Simulation summary

WNi3 (Pmmn) | r²SCAN | a-axis length 4.204 Å | unit cell dimension b 4.986 Å | unit-cell parameter c 4.415 Å | calculated density 12.91 g cm⁻³ | mean distance to the closest neighbouring atom 2.483 Å
TaTi2S2Se4 (Cm) | r2SCAN+D3(BJ) | a-axis length 6.024 Å | unit cell dimension b 10.43 Å | unit-cell parameter c 6.042 Å | calculated density 5.745 g cm⁻³ | mean distance to the closest neighbouring atom 2.484 Å | β angle of the conventional unit cell 90.17 °
Ca2In (Cmcm), pressurized to 4.5 GPa | r²SCAN (remark: doubtful: the cell's symmetry or starting geometry may have kept it from a lower structure) | a-axis length 3.624 Å | unit cell dimension b 17.95 Å | unit-cell parameter c 5.304 Å | calculated density 3.754 g cm⁻³ | mean distance to the closest neighbouring atom 3.215 Å | shortest center-to-vertex distance in the In coordination polyhedron 3.205 Å
FePt4Zn (P4/mmm) | GGA-PBEsol | a-axis length 2.747 Å | unit-cell parameter c 11.24 Å | calculated density 17.66 g cm⁻³ | mean distance to the closest neighbouring atom 2.635 Å